First-principles data

Ni3InN [Cmcm], (130) surface, no spin by r²SCAN → surface energy 0.77 J m-2
Ta19Pt3Zn8 [Cm], (001) surface by r²SCAN → surface energy 2.38 J m-2
Zn2PCl [I-42d, tetragonal] by G0W0@r2SCAN → theoretical Eg^G₀W₀ 3.31 eV
wurtzite GeSi by HSE06 → magnetic moment 0.00 μ_B/atom